First-principles data

PtTiO4 (Cmmm), start: HSE06 | G0W0 from HSE06 | smallest direct quasiparticle gap from G0W0 on top of HSE06: 1.73 eV | E_g^dir − E_g (HSE06+G0W0): 0.00 eV
Au3Sn2Ge3As6 (I-43m), start: HSE06 | G0W0 from HSE06 | smallest direct quasiparticle gap from G0W0 on top of HSE06: 0.27 eV | E_g^dir − E_g (HSE06+G0W0): 0.00 eV